monoclinic CuMgMn3O8 (C2/m) by r2SCAN+U → Mn–O nearest-neighbor distance 1.90 Å, Cu–O nearest-neighbor distance 1.97 Å, Mg–O nearest-neighbor distance 2.04 Å
monoclinic C2H10F10N2Np2 (C2/c) by r2SCAN+rVV10 → N–H nearest-neighbor distance 1.03 Å, H–C nearest-neighbor distance 1.09 Å, H–F nearest-neighbor distance 1.67 Å, Np–F nearest-neighbor distance 2.21 Å
monoclinic K2CoBr4 (P2_1/m) by r2SCAN+U+rVV10 → Co–Br nearest-neighbor distance 2.41 Å, K–Br nearest-neighbor distance 3.24 Å
Ca2MnO3 (I4/mmm) by r2SCAN+U → Mn–O nearest-neighbor distance 2.24 Å, Ca–O nearest-neighbor distance 2.26 Å
cubic CoFeRh4S8 (F-43m) by r²SCAN → Co–S nearest-neighbor distance 2.29 Å, Fe–S nearest-neighbor distance 2.30 Å, Rh–S nearest-neighbor distance 2.37 Å
tetragonal Ba2CuMoO6 (I4/mmm) by r2SCAN+U → Mo–O nearest-neighbor distance 1.91 Å, Cu–O nearest-neighbor distance 2.00 Å, Ba–O nearest-neighbor distance 2.79 Å
orthorhombic CuZnRuO4 (Imma) by r2SCAN+U → Cu–O nearest-neighbor distance 1.97 Å, Zn–O nearest-neighbor distance 1.97 Å, Ru–O nearest-neighbor distance 2.00 Å
monoclinic Zr7In3 (C2/m) by r²SCAN → Zr–In nearest-neighbor distance 3.09 Å, NN Zr–Zr separation 3.10 Å
tetragonal HfTiAg4 (P4/mmm) by r²SCAN → NN Ag–Ag separation 2.83 Å, Ti–Ag nearest-neighbor distance 2.85 Å, Hf–Ag nearest-neighbor distance 2.90 Å
triclinic C18H30N4O8S2 (P-1) by r2SCAN+rVV10 → H–O nearest-neighbor distance 0.99 Å, H–N nearest-neighbor distance 1.04 Å, C–H nearest-neighbor distance 1.09 Å, C–O nearest-neighbor distance 1.23 Å, NN C–C separation 1.35 Å, C–N nearest-neighbor distance 1.37 Å
CsRbGa3 (I4/mmm) by r²SCAN → NN Ga–Ga separation 2.55 Å, NN Rb–Rb separation 3.45 Å, Cs–Ga nearest-neighbor distance 3.68 Å
triclinic C24H27N3O8SZn (P1) by r2SCAN+rVV10 → O–S nearest-neighbor distance 1.44 Å, Zn–O nearest-neighbor distance 2.04 Å
monoclinic U4Pt11Ga20 (C2/m) by r²SCAN → Pt–Ga nearest-neighbor distance 2.49 Å, U–Ga nearest-neighbor distance 2.97 Å
hexagonal YMgZn2 (P6_3/mmc) by r²SCAN → NN Zn–Zn separation 2.57 Å, Mg–Zn nearest-neighbor distance 2.83 Å, Y–Zn nearest-neighbor distance 2.93 Å
orthorhombic Nb4VW3 (Pmmn) by r²SCAN → V–W nearest-neighbor distance 2.72 Å, NN W–W separation 2.72 Å, Nb–W nearest-neighbor distance 2.76 Å
tetragonal Sr2AuZn4Sn3 (P-4m2) by r²SCAN → Zn–Sn nearest-neighbor distance 2.65 Å, Au–Zn nearest-neighbor distance 2.70 Å, Sr–Zn nearest-neighbor distance 3.44 Å
tetragonal CaHfZn2 (P4/mmm) by r²SCAN → Hf–Zn nearest-neighbor distance 2.83 Å, Ca–Zn nearest-neighbor distance 3.15 Å
orthorhombic V4GaC2 (Cmcm) by r²SCAN → V–C nearest-neighbor distance 2.00 Å, V–Ga nearest-neighbor distance 2.48 Å
rhombohedral La3CeO6 (R-3) by r2SCAN+U → Ce–O nearest-neighbor distance 2.37 Å, La–O nearest-neighbor distance 2.37 Å
orthorhombic Zr2CuAu (Pmma) by r²SCAN → Cu–Au nearest-neighbor distance 2.81 Å, Zr–Au nearest-neighbor distance 2.83 Å, Zr–Cu nearest-neighbor distance 2.84 Å
Y4Sn2N (I4/mmm) by r²SCAN → Y–N nearest-neighbor distance 2.34 Å, Y–Sn nearest-neighbor distance 3.15 Å
NaCdVCl6 (P-31c) by r2SCAN+U+rVV10 → V–Cl nearest-neighbor distance 2.40 Å, Cd–Cl nearest-neighbor distance 2.62 Å, Na–Cl nearest-neighbor distance 2.78 Å
triclinic C8H10FeO4 (P-1) by r2SCAN+rVV10 → H–C nearest-neighbor distance 1.09 Å, C–O nearest-neighbor distance 1.25 Å, Fe–O nearest-neighbor distance 1.98 Å
tetragonal MnFe4IrSi2 (P-4m2) by r²SCAN → NN Fe–Fe separation 2.45 Å, Mn–Fe nearest-neighbor distance 2.45 Å, Fe–Si nearest-neighbor distance 2.48 Å, Mn–Si nearest-neighbor distance 2.48 Å, Ir–Si nearest-neighbor distance 2.50 Å